DFT results

Calculations on Mg/Si co-doped zinc-blende GaN (8.33% Mg and 8.33% Si, as fractions of cation sites) (stress-free, one quasi-random Ga40Mg4Si4N48 cell) with r2SCAN+rVV10 (remark: not checked against measurements) yield an energy relative to the wurtzite-type (B4) structure of -7.7 meV per formula unit. With DFT-PBEsol, we obtain for zinc blende AlN doped with 33.3% Yb on the cation sites (stress-free, one quasi-random Al32Yb16N48 cell) (remark: not checked against measurements) an energy relative to the wurtzite-type (B4) structure of 95.3 meV per formula unit. Calculations on Zn/V co-substituted AlN in the layered hexagonal phase, kept flat, with cation-site fractions of 16.7% and 8.33%, respectively (stress-free, one quasi-random Al36Zn8V4N48 cell) with HSE06 on r2SCAN+rVV10 geometries (remark: not checked against measurements; a structure has almost no gap, so the k-mesh may be too coarse) yield an energy relative to the wurtzite-type (B4) structure of 234.3 meV per formula unit. Calculations on zinc blende GaN with Mg on 8.33% of the cation sites and O on 8.33% of the anion sites (stress-free, one quasi-random Ga44Mg4N44O4 cell) with r2SCAN+rVV10 (remark: not checked against measurements) yield an energy relative to the wurtzite-type (B4) structure of 8.4 meV per formula unit. With HSE06 on r2SCAN+rVV10 geometries, we obtain for cubic rocksalt (B1) AlN with 33.3% scandium substitution on the cation sublattice (stress-free, one quasi-random Al32Sc16N48 cell) (remark: the same calculation in r2SCAN+rVV10 missed its lab check) an energy relative to the wurtzite-type (B4) structure of 55.8 meV per formula unit. Calculations on Ca/Ge co-doped rocksalt AlN with 12.5% Ca and 12.5% Ge on the cation sites (stress-free, one quasi-random Al36Ca6Ge6N48 cell) with HSE06 on r2SCAN+rVV10 geometries (remark: the same calculation in r2SCAN+rVV10 missed its lab check) yield an energy relative to the wurtzite-type (B4) structure of 415.1 meV per formula unit. With r2SCAN+rVV10, we obtain for GaN:Hf with compensating cation vacancies, layered hexagonal with the layers fixed flat, cation-site fractions 12.5% Hf and 4.17% vacant (stress-free, one quasi-random Ga40Hf6N48 cell) (remark: not checked against measurements) an energy relative to the wurtzite-type (B4) structure of 305.2 meV per formula unit. Calculations on rock salt GaN with Sc on 33.3% of the cation sites (stress-free, one quasi-random Ga32Sc16N48 cell) with DFT-PBEsol (remark: the same calculation in r2SCAN+rVV10 missed its lab check) yield an energy relative to the wurtzite-type (B4) structure of 311.5 meV per formula unit. Calculations on Mg/Zr co-substituted AlN in the layered hexagonal phase, kept flat, with cation-site fractions of 16.7% and 16.7%, respectively (stress-free, one quasi-random Al32Mg8Zr8N48 cell) with DFT (LDA) (remark: not checked against measurements) yield an energy relative to the wurtzite-type (B4) structure of 62.5 meV per formula unit. With DFT (LDA), we obtain for zb-GaN with 6.25% of the cations replaced by Zn and 2.08% of the N sites left vacant for charge compensation (stress-free, one quasi-random Ga45Zn3N47 cell) (remark: not checked against measurements) an energy relative to the wurtzite-type (B4) structure of -1.3 meV per formula unit. Calculations on cubic rocksalt (B1) Al0.83Sc0.17N with 16.7% indium substitution on the cation sublattice (stress-free, one quasi-random Al32Sc8In8N48 cell) with HSE06 on r2SCAN+rVV10 geometries (remark: the same calculation in r2SCAN+rVV10 missed its lab check) yield an energy relative to the wurtzite-type (B4) structure of 327.6 meV per formula unit. With DFT-PBEsol, we obtain for Zn/Si co-doped zinc-blende GaN (25% Zn and 25% Si, as fractions of cation sites) (stress-free, one quasi-random Ga24Zn12Si12N48 cell) (remark: not checked against measurements) an energy relative to the wurtzite-type (B4) structure of -3.7 meV per formula unit. With DFT-PBEsol, we obtain for Ca/Hf co-substituted AlN in the layered hexagonal phase, kept flat, with cation-site fractions of 4.17% and 4.17%, respectively (stress-free, one quasi-random Al44Ca2Hf2N48 cell) (remark: not checked against measurements) an energy relative to the wurtzite-type (B4) structure of 160.5 meV per formula unit. Calculations on layered hexagonal (held flat) AlN with Mg on 25% of the cation sites and Ti on 25% of the cation sites (stress-free, one quasi-random Al24Mg12Ti12N48 cell) with DFT-PBEsol (remark: not checked against measurements) yield an energy relative to the wurtzite-type (B4) structure of -10.4 meV per formula unit. Calculations on layered hexagonal (held flat) AlN with In on 8.33% of the cation sites, with the dopants filling adjacent basal planes in turn (stress-free, Al44In4N48 cell) with HSE06 on r2SCAN+rVV10 geometries (remark: not checked against measurements) yield an energy relative to the wurtzite-type (B4) structure of 271.8 meV per formula unit. Calculations on layered hexagonal Ga0.75Sc0.25N alloyed with La (8.33% of the cation sublattice), flat layers imposed (stress-free, one quasi-random Ga32Sc12La4N48 cell) with DFT (r2SCAN) (remark: not checked against measurements) yield an energy relative to the wurtzite-type (B4) structure of 263.7 meV per formula unit. Calculations on zinc blende Al0.67Sc0.33N with Be on 12.5% of the cation sites and compensating vacancies on 4.17% of the N sites (stress-free, one quasi-random Al26Sc16Be6N46 cell) with r2SCAN+rVV10 (remark: not checked against measurements) yield an energy relative to the wurtzite-type (B4) structure of 99.6 meV per formula unit. With DFT-PBEsol, we obtain for (Mg, O)-codoped zb-Al0.67Sc0.33N (Mg on 4.17% of cation sites, O on 4.17% of anion sites) (stress-free, one quasi-random Al30Sc16Mg2N46O2 cell) (remark: not checked against measurements) an energy relative to the wurtzite-type (B4) structure of 108.4 meV per formula unit. With DFT (LDA), we obtain for rock salt GaN with Dy on 16.7% of the cation sites (stress-free, one quasi-random Ga40Dy8N48 cell) (remark: the same calculation in r2SCAN+rVV10 missed its lab check) an energy relative to the wurtzite-type (B4) structure of 605.0 meV per formula unit. With DFT-PBEsol, we obtain for layered hexagonal (held flat) GaN with Mg on 33.3% of the cation sites and Ta on 16.7% of the cation sites (stress-free, one quasi-random Ga24Mg16Ta8N48 cell) (remark: not checked against measurements) an energy relative to the wurtzite-type (B4) structure of 98.1 meV per formula unit. With DFT-PBEsol, we obtain for layered hexagonal (held flat) AlN with Ca on 8.33% of the cation sites and Hf on 8.33% of the cation sites (stress-free, one quasi-random Al40Ca4Hf4N48 cell) (remark: not checked against measurements) an energy relative to the wurtzite-type (B4) structure of 150.2 meV per formula unit. With r2SCAN+rVV10, we obtain for layered hexagonal AlN alloyed with In (8.33% of the cation sublattice), flat layers imposed (stress-free, one quasi-random Al44In4N48 cell) (remark: not checked against measurements) an energy relative to the wurtzite-type (B4) structure of 266.4 meV per formula unit. With HSE06 on r2SCAN+rVV10 geometries, we obtain for Li/Sc co-substituted ZnO in the layered hexagonal phase, kept flat, with cation-site fractions of 25% and 25%, respectively (stress-free, one quasi-random Zn24Li12Sc12O48 cell) (remark: not checked against measurements) an energy relative to the wurtzite-type (B4) structure of 4.5 meV per formula unit. Calculations on Li/Nb co-doped rocksalt GaN with 8.33% Li and 8.33% Nb on the cation sites (stress-free, one quasi-random Ga40Li4Nb4N48 cell) with DFT (r2SCAN) (remark: the same calculation in r2SCAN+rVV10 missed its lab check) yield an energy relative to the wurtzite-type (B4) structure of 597.0 meV per formula unit.